DFT results

transition-state theory on RPBE with r2SCAN+rVV10's prefactor gives a single Al adatom on Au(111) under 3% of biaxial compression (remark: not checked against measurements; the prefactor is assumed, and may be tenfold off) a per-path rate constant for adatom exchange with a surface atom at 25 °C of 2.7e+10 s⁻¹ and a per-path rate constant for adatom exchange with a surface atom at 100 °C of 7.2e+10 s⁻¹.